Calculated properties

Formula & Space group & Functional & Result \\
\hline
orthorhombic YAg$_{5}$Te$_{4}$ & Immm & r²SCAN+rVV10 & energy above the ground-state hull 90 meV atom⁻¹; cohesive energy E$_{c}$ 3.41 eV atom⁻¹; density ρ 6.92 g cm⁻³; ΔH$_{f}$ (incl. SOC) -0.384 eV atom⁻¹ \\
C2H12F6N2Si & C2/c & r²SCAN+rVV10 & average QTAIM charge of N -1.14 e; average QTAIM charge of H 0.29 e; average QTAIM charge of Si 3.41 e; average QTAIM charge of C 0.30 e; average QTAIM charge of F -0.87 e \\
monoclinic Sr$_{2}$Ag$_{2}$Al$_{3}$ & C2/m & r2SCAN & CIELAB lightness L* 79; redness (a*) 3; yellowness (b*) 2; CIE 1976 a,b chroma 3 \\
trigonal Ra$_{3}$Bi$_{2}$MgO$_{9}$ & P$\bar{3}$m1 & r2SCAN & resistivity × MFP, worst axis 696 ×10⁻¹⁶ Ω m² \\
monoclinic TiVWMo$_{3}$ & P2$_{1}$/m & r2SCAN & CIELAB lightness L* 81; redness (a*) 0.00; yellowness (b*) 2; CIE 1976 a,b chroma 2 \\
hexagonal Au$_{2}$Al$_{2}$Sn & P6$_{3}$/mmc & r2SCAN & C$_{abs}$/V of a small sphere in water (400–700 nm) 10 μm²/μm³; C$_{abs}$/V of a small sphere in water (700–1350 nm) 4.0 μm²/μm³ \\
triclinic NaPbCu$_{2}$Cl$_{6}$ & P1 & r²SCAN+U+rVV10 & average QTAIM atomic volume of Na 9.9 Å³; average QTAIM atomic volume of Pb 24.5 Å³; average QTAIM atomic volume of Cu 11.5 Å³; average QTAIM atomic volume of Cl 27.6 Å³ \\
cubic Cd$_{3}$Al$_{2}$Si$_{3}$O$_{12}$ & Ia$\bar{3}$d & r2SCAN & valence-band separation E$_{v1}$ − E$_{v2}$ 0.00 eV \\